Calculations on Hf5Si in Cmmm (at 5 GPa) with DFT-r2SCAN yield a volume of 19.5 Å³/atom.
With DFT-r2SCAN, we obtain for CdZn2O3 in P3m1 a volume of 13.3 Å³/atom.